{"formula": "NbSi2(10-10)/CdTe(110) interface", "xc": "r2SCAN+rVV10 with HSE06 band edges", "remark": "this method failed a lab check: a barrier's change between two metals on one substrate", "electron barrier [eV]": 0.30, "hole barrier [eV]": 0.99}
{"formula": "SnS2(0001)/In6WO12(0001) interface", "xc": "r2SCAN+rVV10 with HSE06 band edges", "valence offset (film less substrate) [eV]": 0.40, "conduction offset (film less substrate) [eV]": -1.04}
{"formula": "GdSi2/3C-SiC(001) interface", "xc": "r2SCAN with HSE06 band edges", "remark": "this method failed its lab check; 4f levels left out", "electron barrier [eV]": 0.73, "hole barrier [eV]": 1.49}
{"formula": "YZn/N-terminated diamond(110) interface", "xc": "DFT-r2SCAN", "interface energy [J/m²]": 3.79}
{"formula": "P-6m2 NbN(10-10) on P4/nmm LaOBr(001)", "xc": "r2SCAN+rVV10", "remark": "this method failed a lab check: work of separation", "work of separation [J/m²]": 0.34}
{"formula": "Sr3As4(110)/KF(100) interface", "xc": "r2SCAN+rVV10 with HSE06 band edges", "valence offset (film less substrate) [eV]": 5.75, "conduction offset (film less substrate) [eV]": -1.52}
{"formula": "MgB2(10-11) with an AlTi4N3(0001) overlayer", "xc": "r2SCAN+rVV10", "work of separation [J/m²]": 4.07, "shortest distance across [Å]": 2.18, "contact potential [eV]": 1.32}
{"formula": "Ag(111)/GeF2(101) interface", "xc": "r2SCAN+rVV10 with HSE06 band edges", "remark": "this method failed a lab check: a barrier's change between two metals on one substrate", "electron barrier [eV]": 2.01, "hole barrier [eV]": 3.14}
{"formula": "amorphous Zr0.8Hf0.2O2 on 4H-SiC", "xc": "r2SCAN with hybrid band edges", "remark": "a learned potential made the glass; this method failed a lab check: barrier for electrons", "electron barrier [eV]": 0.333}
{"formula": "ScNi on AlN(000-1)", "xc": "DFT-r2SCAN", "interface energy [J/m²]": 1.42}
{"formula": "amorphous Sm0.6Ti0.4O1.7 on GaN", "xc": "dielectric-dependent PBE0", "remark": "a learned potential made the glass; 4f levels left out", "computed insulator gap [eV]": 5.288}
{"formula": "SbI3 on MoTe2", "xc": "r2SCAN+rVV10 with HSE06 band edges", "remark": "this method failed a lab check: barrier for holes", "hole barrier from the lower sheet into the upper [eV]": 1.356}
{"formula": "crystalline WAlN2 on an a-ZrO2 substrate, with 7 O/nm² at the interface", "xc": "DFT-r2SCAN", "remark": "a learned potential made the glass; this method failed its lab check", "effective work function [eV]": 4.378}
{"formula": "Sc5Si3 on InP(001)", "xc": "DFT-r2SCAN", "interface energy [J/m²]": -0.42}
{"formula": "Ru(0001)–single-layer MoSSe (Se side down) interface", "xc": "r2SCAN+rVV10", "unrelaxed work of separation [J/m²]": 1.395, "spacing [Å]": 2.432, "work function of the contact [eV]": 5.158, "change of vacuum level on adding the sheet [eV]": 0.098}
{"formula": "In0.5Ga0.5As0.625Sb0.375/In0.125Al0.125Ga0.75Sb on GaSb(001)", "xc": "HSE06 with spin–orbit coupling", "electron barrier from the first layer into the second [eV]": 0.667, "hole barrier from the first layer into the second [eV]": -0.249, "computed first layer's gap [eV]": 0.216, "computed second layer's gap [eV]": 0.634}